First-principles data

SrCaGeS4 (Fdd2, no. 43) by GLLB-SC → calculated energy band gap 4.1 eV
Ti2ZnAl2Ga (P2/m, no. 10) by r²SCAN → calculated energy band gap 0.0 eV
Mo4GaGeC2 (P-6m2) by HISS → calculated energy band gap 0.0 eV
FePdNi4(1 1 0) surface (C2/m, no. 12), 6.4 Å film by HSE → calculated energy band gap 0.0 eV
ScInS2, (11-20) film, about 7 Å thick (on the ordered crystal's own axes), with Te for the outermost S by HSEsol → calculated energy band gap 1.4 eV
Mg2SeTe(11-20) surface (P3m1, no. 156), 13.2 Å film by HSE → calculated energy band gap 3.2 eV
Ag2GeSTe2 (Cmc21, no. 36) by HSE12s → calculated energy band gap 0.8 eV
Rh3Pt(1 0 0) surface (I4/mmm, no. 139), 7.6 Å film by HSE → calculated energy band gap 0.0 eV
Mn6Ga5Al(0 1 0) surface (Cmmm, no. 65), 17.1 Å film by HSE → calculated energy band gap 0.0 eV
Sc3Zr (P-6m2) by HISS → calculated energy band gap 0.0 eV
Sr2ScO3Cl(1 0 0) surface (P4/nmm, no. 129), 4.1 Å film by HSE → calculated energy band gap 4.5 eV
Ta10Nb(0 0 1) surface (C2/m, no. 12), 14.2 Å film by HSE12s → calculated energy band gap 0.0 eV